First-principles data

Crystal  Symmetry  System  Functional  Remark  Result  lab value
monoclinic Sr2Bi2O2Te3  C2/m, No. 12  -  PBEsol  -  isotropic shear modulus μ (Hill approximation) 18.81 GPa; Young's modulus (Voigt–Reuss–Hill average) 47.93 GPa; polycrystalline Poisson's ratio ν (Hill average) 0.274; vL (polycrystal) 2.986 km/s; polycrystalline transverse sound velocity 1.665 km/s  -
tetragonal HfCuAl5  P4/mmm, No. 123  neutral Cu-on-Hf antisite (Cu_Hf), 28-atom cell, from the pure elements  optB88-vdW  doubtful: it includes the strain energy of another functional's geometry  ΔEf 1.11 eV  -
monoclinic CuGe2P3  Cc, No. 9  (010) slab, 11.3 Å film  HSE06  -  theoretical band gap Eg 0.35 eV  bulk CuGe2P3 (phase not stated): band gap = 0.9 eV (298 K)
cubic Fe5Si3  Im-3m, No. 229  -  PBEsol  -  net magnetic moment μ 0.47 μB per atom  Fe5Si3 (D8_8 (Mn5Si3 type), P63/mcm): saturation moment per atom = 0.606 μB (0 K)